Computed values

At the PET-OMat-S (machine-learned potential) level, NbMo3 (No. 225) shows a shear modulus (Hill average) of 92.25 GPa, a Young's modulus (Hill average) of 244.2 GPa, an elastic constant C11 of 401.8 GPa, an elastic constant C12 of 144.8 GPa, an elastic constant C44 of 73.72 GPa and a Poisson's ratio (Hill average) of 0.323.
According to GGA-PBEsol, In2SiGeO7 (No. 74) has a shear modulus (Hill average) of 92.86 GPa, a Young's modulus (Hill average) of 245.1 GPa, a highest zone-centre vibration of the computed cell of 845.4 cm⁻¹, a Poisson's ratio (Hill average) of 0.320, a longitudinal speed of sound in a polycrystal of 7.274 km/s and a transverse speed of sound in a polycrystal of 3.744 km/s.
According to PET-OMAD-S (machine-learned potential), ZnAlSbS (No. 160) has a shear modulus (Hill average) of 27.22 GPa, a Young's modulus (Hill average) of 70.11 GPa, an elastic constant C11 of 91.92 GPa, an elastic constant C12 of 35.41 GPa, an elastic constant C13 of 32.51 GPa and an elastic constant C33 of 112.0 GPa.
At the PET-OMat-S+D3(BJ) (machine-learned potential) level, Li2ThSnSe4 (No. 10) shows a shear modulus (Hill average) of 23.27 GPa, a Young's modulus (Hill average) of 58.97 GPa, a Poisson's ratio (Hill average) of 0.267, a longitudinal speed of sound in a polycrystal of 3.508 km/s, a transverse speed of sound in a polycrystal of 1.978 km/s and an elastic Debye temperature of 227.9 K.
At the PET-MAD-S 1.6 (machine-learned potential) level, KAgSiF6 (No. 149) shows a shear modulus (Hill average) of 10.59 GPa, a Young's modulus (Hill average) of 28.47 GPa, an elastic constant C11 of 67.08 GPa, an elastic constant C12 of 52.24 GPa, an elastic constant C13 of 15.46 GPa and an elastic constant C33 of 26.95 GPa.
At the PET-OMAD-S (machine-learned potential) level, Ca2V2O7 (No. 12) shows a shear modulus (Hill average) of 28.96 GPa, a Young's modulus (Hill average) of 77.00 GPa, a highest zone-centre vibration of the computed cell of 910.9 cm⁻¹, a Poisson's ratio (Hill average) of 0.330, a longitudinal speed of sound in a polycrystal of 6.111 km/s and a transverse speed of sound in a polycrystal of 3.081 km/s.
According to PET-OMAD-S (machine-learned potential), Cu2InGaSe4 (No. 82) has a shear modulus (Hill average) of 23.03 GPa, a Young's modulus (Hill average) of 61.59 GPa, a highest zone-centre vibration of the computed cell of 226.3 cm⁻¹, an energy of mixing from CuGaSe2 and CuInSe2 in the I-42d structure of 3.379 meV/atom, a Poisson's ratio (Hill average) of 0.337 and a longitudinal speed of sound in a polycrystal of 4.049 km/s.
According to GGA-PBEsol, Zn3NCl2I (Pm) has a shear modulus (Hill average) of 14.22 GPa, a Young's modulus (Hill average) of 36.23 GPa, a Poisson's ratio (Hill average) of 0.274, a longitudinal speed of sound in a polycrystal of 3.170 km/s and a transverse speed of sound in a polycrystal of 1.769 km/s.
According to PET-OMat-S (machine-learned potential), SrZn2Y (No. 225) has a shear modulus (Hill average) of 24.98 GPa, a Young's modulus (Hill average) of 62.61 GPa, an elastic constant C11 of 71.10 GPa, an elastic constant C12 of 27.92 GPa, an elastic constant C44 of 27.53 GPa and a Poisson's ratio (Hill average) of 0.253.
According to SevenNet-0 (machine-learned potential), YLu3Sb2Se2 (No. 8) has a shear modulus (Hill average) of 24.71 GPa, a Young's modulus (Hill average) of 66.93 GPa, a Poisson's ratio (Hill average) of 0.354, a longitudinal speed of sound in a polycrystal of 3.647 km/s, a transverse speed of sound in a polycrystal of 1.732 km/s and an elastic Debye temperature of 196.9 K.
At the GAM level, ordered Sr2Sb0.5As0.5 (No. 63) shows a shear modulus (Hill average) of 18.45 GPa, a Young's modulus (Hill average) of 44.29 GPa, a highest zone-centre vibration of the computed cell of 156.7 cm⁻¹, an energy of mixing from Sr2Sb and Sr2As in the I4/mmm structure of 11.85 meV/atom, a Poisson's ratio (Hill average) of 0.200 and a longitudinal speed of sound in a polycrystal of 3.498 km/s.
According to GGA-PBEsol, TiMnGa (No. 107) has a shear modulus (Hill average) of 91.88 GPa, a Young's modulus (Hill average) of 234.1 GPa, an elastic constant C11 of 282.8 GPa, an elastic constant C12 of 120.1 GPa and an elastic constant C13 of 126.7 GPa.